DFT results

[r²SCAN+rVV10 with PBEsol's Born charges and ε∞] rutile TiO2 with 1 Sc for Ti and 1 Cl for O in 16 formula units, lowest arrangement found, stress-free, space group Cm, the ideal rutile cell's axes a ≤ b, single domain at 0 K and fixed strain (remark: this method missed its lab check; the rutile cell can't hold a distortion that may lower it; the cell is polar, so this may be a frozen ferroelectric's response; undoped rutile TiO2 comes out much too soft): mean static dielectric constant ε_0 = 119, static dielectric constant along a = 106, total (electronic + ionic) dielectric constant along b = 106, static ε_r along c = 144
[harmonic transition-state theory on r²SCAN+rVV10//rev-vdW-DF2] the reaction H2O* → OH* + H* on Si-terminated PtSi(011) (axes b < a < c) precovered with 7.6 O per nm², 1.58 nm² cell (remark: the same calculation in rev-vdW-DF2 missed its lab check on clean surfaces' barriers; the surface itself rearranges; the layer rearranges into a lower form than its reference; the layer has a lower arrangement that the search missed; counts from the reactant's rearranged layer; may include a further rebuilding of the surface; may be too fast, as any rise to the separated fragments isn't counted): base-10 logarithm of the forward reaction rate constant in s⁻¹ at 200 °C = 7.6, base-10 logarithm of the forward reaction rate constant in s⁻¹ at 300 °C = 8.6, base-10 logarithm of the forward reaction rate constant in s⁻¹ at 400 °C = 9.3
[DFT (PBEsol)] α-cristobalite SiO₂(101) surface with 4.9 single silanol groups per nm², band of the O-H stretch of OH bonded to Si (one mode per cell) at the reacting site after the step O-MoOCl3* + H2S → O-MoOCl2(SH)* + HCl (earlier: MoOCl4 binds at O-H and loses Cl as HCl), computational cell 1.6 nm² in area (remark: the product may have lower forms): mean length of the bonds involved in the stretch = 0.972 angstrom
[DFT (r2SCAN)] Si in P6₃/mmc, hexagonal-diamond structure, in shear on (10-10) along [-12-10], other stresses relaxed: strain normal to the shear plane at 1.4% shear strain = 0.0 %, strain normal to the shear plane at 3.5% shear strain = 0.1 %, strain normal to the shear plane at 7% shear strain = 0.3 %, strain normal to the shear plane at 10.5% shear strain = 0.7 %, strain normal to the shear plane at 14% shear strain = 1.0 %, strain normal to the shear plane at 17.5% shear strain = 1.4 %
[r²SCAN+rVV10//rev-vdW-DF2] reaction Ru(dmpd)2* → Ru(dmpd)* + dmpd* on Ru(0001) precovered with 3.8 NH per nm², 1.59 nm² cell, dmpd: 2,4-dimethylpentadienyl (remark: the same calculation in rev-vdW-DF2 missed its lab check on clean surfaces' barriers; the path may rise further; only an estimate, as no saddle converged): barrier height from the adsorbed reactant to the transition state = 0.37 eV
[DFT (r2SCAN)] YAl₃N₄ in Cm, Sr_Y, alloy with an ordered atomic arrangement: number of unpaired electrons in the +1 charge state = 0.0, number of unpaired electrons in the 0 charge state = 1, number of unpaired electrons in the -1 charge state = 0.0
[r²SCAN ΔSCF on r²SCAN+rVV10 geometries] bare Cu(111), C atom (in C10H14CuO4; bonded to 3 H and C; one of 4 alike) of the adsorbed product of the step Cu(acac)2 → Cu(acac)* + acac*, coverage 1.14 per nm² (remark: not checked against measurements; the product may have lower forms): carbon 1s chemical shift (initial-state part, relative to carbon bonded to 4 H in CH₄ vapour, after adding the work function of the surface without adsorbates) = 1.50 eV
[B3LYP-D4/C-PCM] third transition state in the aqueous cleavage of the Si-Si bond of SiH(OH)2-SiH3 (a cluster model of silicon) by water (helped by NH3), 3 further explicit waters, etchant at 1 mol/L, associative path; at this point: Si-Si breaks: Si–Si distance to the leaving group = 2.972 angstrom, absolute value of the imaginary frequency = 153 1/cm
[B2GP-PLYP-D3(BJ)//ωB97X-D3(BJ)] gas-phase ion-pair formation e⁻ + Ti(CH2Ph)Cl3 → TiCl3⁻ + CH2Ph⁺ + e⁻ (remark: not checked against measurements): thermochemical threshold at 0 K = 7.20 eV
[scalar-relativistic PBE0] two-atom system of uncharged Re and Os in free space, lowest-energy state found, zero impact parameter, as a function of c.m. collision energy (remark: not checked against measurements): distance of closest approach at 300 eV = 0.989 angstrom, distance of closest approach at 1000 eV = 0.765 angstrom, distance of closest approach at 3000 eV = 0.581 angstrom
[rev-vdW-DF2] unpassivated θ-TaN(0001), Ta-terminated, ordered monolayer of the carboxylic acid C9H18O2 (R-COOH → RCOO* + ½ H2, R = octyl), molecular coverage 3.84 nm⁻², 2 per periodic cell (remark: not checked against measurements; the uncoated surface has a lower, rebuilt form; a carboxylate has bent over, and binds through its carbon too): monolayer formation energy per molecule from the uncoated substrate and the vapor (negative values favorable) = -3.83 eV, area-normalized reaction energy with respect to the uncoated substrate and the vapor (negative values favorable) = -14.7 eV/nm²
[r²SCAN + T-matrix and Boltzmann transport] 4H-SiC in P6₃mc, Alᵢ, 4H polytype, +1 charge state, defect concentration 1×10²⁰ cm⁻³, free-carrier scattering neglected, directionally averaged (remark: this method missed its lab check on dopants that give free carriers; the defect's scattering is probably a little low): phonon thermal conductivity degradation (T = 300 K) = 52 %, 300 K thermal resistivity rise due to defects = 2.5 m K/kW